Computed values

* 4H-SiC, complex formed by a P substitutional on C and a vanadium substitutional on Si, 4H polytype, +2 charge state, at the C site with 4 Si neighbors at 1.89 Å and the Si site with 4 C neighbors at 1.88–1.89 Å: r²SCAN (remark: such values missed their lab check) initial-state Si 2p BE shift vs. pristine bulk (one atom, 5.5 Å from defect center) 0.96 eV